| compound | system | theory | length of the shortest adsorbate-to-surface Hf-W bond [Å] |
|---|---|---|---|
| Hf(OEt)4 adsorbed on bare W(110) | coverage 0.67 per nm², intact | rev-vdW-DF2 | 2.79 |